| Crystal | Space group | System | Theory | Remark | Result |
|---|---|---|---|---|---|
| TaFeRhZn (110) surface | F-43m, No. 216 | 8.5 Å thick film | r2SCAN | - | work function 4.71 eV |
| double perovskite NaMgLaWO<sub>6</sub> | C2/m, No. 12 | Li at the Na position (Li<sub>Na</sub>), on 1 of 4 sublattice sites | DD-RSH-CAM | - | calculated widest gap near the Fermi level 6.083 eV; calculated gap between filled and empty levels 6.083 eV |
| CrNi3Mo4B4 | Aem2 | - | r2SCAN | - | formation energy -0.20 eV per atom |
| LaPd<sub>4</sub>Sn<sub>2</sub> (101) surface | I4/mcm, No. 140 | 5.8 Å thick film | r2SCAN | - | mean distance to the nearest neighbour 2.693 Å; distance between the film's outermost nuclei 4.974 Å; shortest distance between two atoms 2.626 Å |
| RuB | P-6m2 | Ir substituting for Ru, 1 in 18 | r2SCAN | - | lattice constant a 2.867 Å; lattice constant c 2.840 Å; mean distance from the doped site to its 6 nearest neighbours 2.202 Å; change in volume per atom 0.303 % |
| ScZr3Sn2 | P-4m2 | Si substituting for Sn, 1 in 8 | BEEF-vdW | doubtful: it includes the strain energy of another functional's geometry | substitution energy -0.54 eV |
| CsKAs2F8 | C2 | - | revTPSS | doubtful: it includes the strain energy of another functional's geometry | energy of mixing from CsAsF4 and KAsF4 in the C2 structure 0.958 meV/atom |
| RuCoAl<sub>2</sub> | Pmm2, No. 25 | neutral Ru vacancy defect (v<sub>Ru</sub>) (next to 8 Al), 24-atom host supercell, chemical potentials taken from the elemental phases | PBEsol | - | formation energy 1.45 eV |